crystal & space group & case & theory & remark & result \\
\hline
Mn-Rh-Al compound MnRh2Al3 & #123 & (001) biaxial strain, ε = +1.5% & DFT-LDA & - & cell volume per atom 12.8 A^3/atom \\
Sc4HfTiIn6 & I4/mmm & +2.25% biaxial strain in the (001) plane, other dimensions held & r2SCAN meta-GGA & doubtful: two programs disagree under PBEsol & near-Fermi-level density of states (DOS, window half-width ≈ 0.4 eV) 0.598 states/eV per atom \\
hafnium titanium tungsten silicide HfTiWSi6 & #3 & - & WC & - & near-Fermi-level density of states (DOS, window half-width ≈ 0.2 eV) 0.254 states/eV per atom \\
copper(I) dicyanamide & #63 & - & DFT-LDA & doubtful: it includes the strain energy of another functional's geometry & ΔHf 0.23 eV/atom \\